Calculated properties

amorphous oxide with a metal composition of In:Ga:Zn = 1:3:6, O atom (bonded to 1 Ga and 3 Zn; 3.05 Å from the defect) at an O vacancy holding one H (charge +1; as H on metal; the missing O was bonded to 1 In and 2 Zn; nearest metals Zn at 1.9 Å, In at 2.1 Å, Zn at 2.4 Å, Zn at 3.0 Å and Zn at 3.0 Å); LAK on r2SCAN geometries (remark: such values missed their lab check; a learned potential made the glass); oxygen-17 quadrupolar coupling C_Q -0.58 MHz
low-density a-InGaZnO4 (ρ = 4.75 g/cm³), O atom (bonded to 1 In, 1 Ga and 1 Zn; 3.79 Å from the defect) at interstitial H (charge -1; as a hydroxyl; nearest metals In at 2.6 Å, Zn at 2.7 Å, In at 2.7 Å, Ga at 3.0 Å and Ga at 3.1 Å); HSE06 on r2SCAN geometries (remark: such values missed their lab check; a learned potential made the glass; metals trap two of the electrons, and in HSE06 such forms are almost never as stable as charge +1); oxygen-17 quadrupolar coupling C_Q 5.21 MHz
amorphous oxide with a metal composition of In:Ga:Zn = 5:1:3, O atom (bonded to 2 In and 2 Zn at 1.99 to 2.17 Å), no defects, quench #1; LAK on r2SCAN geometries (remark: such values missed their lab check; a learned potential made the glass); oxygen-17 quadrupolar coupling C_Q -3.85 MHz
amorphous oxide with a metal composition of In:Ga:Zn = 1:4:1, O atom (bonded to 1 In and 3 Ga; 3.09 Å from the defect) at an O vacancy holding two H (charge +2; as one H on metal and a hydroxyl; the missing O was bonded to 1 In and 2 Ga; nearest metals Ga at 1.6 Å, Ga at 2.0 Å, In at 2.6 Å, Ga at 3.2 Å and Ga at 3.3 Å); LAK on r2SCAN geometries (remark: such values missed their lab check; a learned potential made the glass); oxygen-17 quadrupolar coupling C_Q -2.32 MHz
amorphous In-Ga-O with In:Ga = 3:1, O atom (bonded to 2 In and 1 Ga; to 3 In and 1 Ga without the defect; 3.48 Å from the defect) at an O vacancy (charge +2; the missing O was bonded to 2 In and 1 Ga; nearest metals In at 2.5 Å, In at 2.6 Å, Ga at 2.9 Å, Ga at 3.1 Å and In at 3.5 Å); r²SCAN (remark: such values missed their lab check; a learned potential made the glass); oxygen-17 quadrupolar coupling C_Q 4.56 MHz; ηQ 0.66
amorphous In2O3 (a-In2O3), O atom (bonded to 4 In at 2.12 to 2.26 Å), no defects, quench #4; HSE06 on r2SCAN geometries (remark: such values missed their lab check; a learned potential made the glass); oxygen-17 quadrupolar coupling C_Q 1.51 MHz
amorphous In-Ga-Zn oxide (In:Ga:Zn = 3:1:1), O atom (bonded to 3 In; 3.03 Å from the defect) at an O vacancy holding two H (charge +2; as one H on metal and a hydroxyl; the missing O was bonded to 3 In; nearest metals In at 1.8 Å, In at 2.5 Å, In at 2.7 Å, Zn at 3.3 Å and In at 3.5 Å); r²SCAN (remark: such values missed their lab check; a learned potential made the glass); oxygen-17 quadrupolar coupling C_Q 4.95 MHz; ηQ 0.65
amorphous In-Ga-Zn oxide (In:Ga:Zn = 4:2:3), O atom (bonded to 1 In and 2 Zn; to 1 In and 3 Zn without the defect; 3.32 Å from the defect) at an O vacancy (charge +2; the missing O was bonded to 1 In, 1 Ga and 1 Zn; nearest metals Zn at 2.0 Å, Ga at 2.5 Å, In at 2.5 Å, Zn at 3.2 Å and Ga at 3.6 Å); HSE06 on r2SCAN geometries (remark: such values missed their lab check; a learned potential made the glass; the sign means little, as η is near 1); oxygen-17 quadrupolar coupling C_Q 3.82 MHz